Computed values

compound & system & functional & remark & result \\
\hline
otherwise uncovered silicon (001) surface with 2×1 periodicity & reaction SiCl3* → SiCl2* + Cl* (decomposition of an adsorbed fragment; the group's Cl moves to a surface Si atom that is two bonds from its site, and its Si atom bonds to a surface Si atom that is two bonds from its site) at the two atoms of one dimer (Si-SiCl3 and Si-Cl), 2.36 nm² cell & transition-state theory on r2SCAN+rVV10 & this method missed its lab check on barriers; a state with two lone dangling bonds may have a lower, spin-polarized form & log10 k (k in s⁻¹) at 400 °C 6.4; log10 k (k in s⁻¹) at 600 °C 7.9; log10 k (k in s⁻¹) at 800 °C 8.9; log10 k (k in s⁻¹) at 1000 °C 9.5 \\
α-cristobalite SiO$_{2}$(101) surface with a single-silanol density of 4.9 nm⁻² & reaction O-H* + B2H6 → O-B2H5* + H2 (first ligand exchange), 1.63 nm² cell & transition-state theory on HSE06-D3(BJ)//r2SCAN+rVV10 & r2SCAN+rVV10 missed its lab check on barriers; a lower path may exist; other bonds change too & log10 of the rate constant in s⁻¹ from the adsorbed state at 300 °C 3.4; log10 of the rate constant in s⁻¹ from the adsorbed state at 400 °C 4.6 \\